Computed values

Formula & System & Theory & Remark & ΔE$_B$(Al 2p3/2) relative to the substrate line [eV] & Initial-state part of BE(Al 2p3/2) − BE(substrate Al 2p3/2) [eV] & ΔBE_final(Al 2p3/2) vs. substrate peak [eV] \\
\hline
pristine (0001) facet of α-phase Al$_2$O$_3$ & surface Al atom (bonded to 6 O; 0.7 Å below the adsorbate-free surface's top heavy atom) beside reacted GeCl4 (split into Cl3Ge (on Al and O) and Cl (on Al)), coverage = 0.73/nm2 & r²SCAN ΔSCF on r²SCAN+rVV10 geometries & its lab check passed, but had no case like this; other products may be lower & 0.06 & -0.01 & 0.07 \\